{"formula": "MnTe2", "sg": "P63/mmc", "xc": "vdW-DF2", "remark": "not the ground state", "E_f [eV/atom]": -0.1, "measured": "MnTe2 (cubic, Pa-3): formation enthalpy = -123.4 kJ/mol, or -0.4263 eV/atom (298 K)"}
{"formula": "Ga₃AlPd₄Y₂", "sg": "Amm2, #38", "xc": "PBEsol", "E_f [eV/atom]": -0.8}
{"formula": "Sn₂ZrSe₆", "sg": "C2/m, #12", "xc": "r2SCAN+rVV10", "E_f [eV/atom]": -0.8}
{"formula": "SrLaNb2O6", "sg": "I-42m", "xc": "r2SCAN", "E_f [eV/atom]": -3.1}
{"formula": "AuPAs", "sg": "P3m1", "xc": "SevenNet-l3i5 (machine-learned potential)", "E_f [eV/atom]": 0.1}
{"formula": "GaInAlBSbAs₃", "sg": "Pm, #6", "xc": "r2SCAN", "E_f [eV/atom]": -0.2}
{"formula": "Bi2ScAlO6", "sg": "R3", "xc": "LDA", "remark": "doubtful: it includes the strain energy of another functional's geometry", "E_f [eV/atom]": -2.6}
{"formula": "Mo₂ZrSiC₄", "sg": "P3m1, #156", "xc": "r2SCAN", "E_f [eV/atom]": 0.0}
{"formula": "Zn₅PdNi", "sg": "P4/mmm, #123", "xc": "HSE06", "remark": "doubtful: it includes the strain energy of another functional's geometry", "E_f [eV/atom]": -0.2}
{"formula": "Rh10SnPb", "sg": "C2/m", "xc": "PBEsol", "remark": "doubtful: it relaxed to a cell whose proportions differ from the given one's by over 8%", "E_f [eV/atom]": 0.0}
{"formula": "Cs2NaRhF6", "sg": "Fm-3m", "xc": "PBEsol", "E_f [eV/atom]": -2.4}
{"formula": "WTi₃C₂As₂", "sg": "P3m1, #156", "xc": "TM", "remark": "doubtful: it includes the strain energy of another functional's geometry", "E_f [eV/atom]": -0.8}
{"formula": "ZnTlAlSeTe3", "sg": "P1", "xc": "HSE06", "E_f [eV/atom]": -0.5}
{"formula": "AgNa₃O₂", "sg": "Ibam, #72", "xc": "PBEsol", "E_f [eV/atom]": -1.0}
{"formula": "TaAg₃Se₄", "sg": "P4̄3m, #215", "xc": "PET-OMat-S (machine-learned potential)", "E_f [eV/atom]": -0.5}
{"formula": "Sn₂PtBaSi", "sg": "I4mm, #107", "xc": "mBEEF", "E_f [eV/atom]": -0.7}
{"formula": "AgInGeO4", "sg": "I-4", "xc": "RPA@r2SCAN", "remark": "doubtful: it includes the strain energy of another functional's geometry", "E_f [eV/atom]": -1.4}
{"formula": "In3GaPSb3", "sg": "R3m", "xc": "HSE06", "E_f [eV/atom]": -0.2}
{"formula": "Sn2SeTe", "sg": "Pmmn", "xc": "SevenNet-l3i5 (machine-learned potential)", "E_f [eV/atom]": -0.3}
{"formula": "Co₃MnRh₂Ti₆", "sg": "I4mm, #107", "xc": "r2SCAN", "remark": "doubtful", "E_f [eV/atom]": -0.5}
{"formula": "CsHS3", "sg": "P21", "xc": "r2SCAN", "E_f [eV/atom]": -0.6}
{"formula": "CaAg2GaGe", "sg": "I4mm", "xc": "MACE-MPA-0 (machine-learned potential)", "E_f [eV/atom]": -0.3}
{"formula": "Cu₃Ta", "sg": "P4/mmm, #123", "xc": "PBEsol", "E_f [eV/atom]": 0.1}
{"formula": "AlNb₄C₂P", "sg": "P6̄m2, #187", "xc": "PBEsol", "E_f [eV/atom]": -0.7}
{"formula": "CuNiTi₄", "sg": "P4/mmm, #123", "xc": "PET-OMat-S (machine-learned potential)", "E_f [eV/atom]": -0.2}
{"formula": "Zn₃Hg₄CdTe₈", "sg": "P3m1, #156", "xc": "PBEsol", "E_f [eV/atom]": -0.2}
{"formula": "CdHe₂HfF₆", "sg": "Fm3̄m, #225", "xc": "PBEsol", "E_f [eV/atom]": -2.6}
{"formula": "TaRuN2", "sg": "P321", "xc": "r2SCAN+SOC", "E_f [eV/atom]": -0.4}
{"formula": "ZrTaC", "sg": "P31m, #157", "xc": "GAM", "E_f [eV/atom]": -0.1}
{"formula": "ordered Li₂S₀.₅Se₀.₅", "sg": "P4/mmm, #123", "xc": "r2SCAN", "E_f [eV/atom]": -1.5}
{"formula": "TiTaSi₂C₄", "sg": "P3m1, #156", "xc": "SG4", "E_f [eV/atom]": 0.0}
{"formula": "L10 RhV", "xc": "HSE06", "E_f [eV/atom]": -0.5}